Calculated properties

Formula; Symmetry; System; Method; Result
Au3VSe4; P-43m; +0.75% biaxial strain in the (110) plane; r2SCAN; "strain-induced change in total energy 0.493 meV per atom; average in-plane stress (tensile positive) 0.391 GPa"
Mg5TiSn2; C222; on the lattice of Mg5TiAl2; PBEsol; "density of electronic states g(E) within roughly 0.2 eV on either side of the Fermi level 0.583 states/eV per atom; spin polarization near the Fermi level 1.53 %; largest on-site spin moment 0.809 μB"
TiVRuC; P-3m1; -; PBEsol; B0 247 GPa
MgCdZn2S4; P-42m; -; HSE06; computed band gap Eg 3.20 eV